{"formula": "SnCu2CaGeTe4", "sg": "P1, No. 1", "xc": "r2SCAN, of the electrons alone, at long wavelengths", "refractive index n": 4.527, "birefringence Δn": 0.549}
{"formula": "TiV2O6", "sg": "P21", "xc": "HSE06, on the structure from r2SCAN+U, of the electrons alone, at long wavelengths", "refractive index n": 2.626, "birefringence Δn": 0.051}
{"formula": "NiV2O6", "sg": "C2/m", "xc": "HSE06, on the structure from r2SCAN+U, of the electrons alone, at long wavelengths", "refractive index n": 2.233, "birefringence Δn": 0.214}
{"formula": "V2Nb3Al10Li5N20", "sg": "P21, No. 4", "xc": "r2SCAN, of the electrons alone, at long wavelengths", "refractive index n": 2.353, "birefringence Δn": 0.187}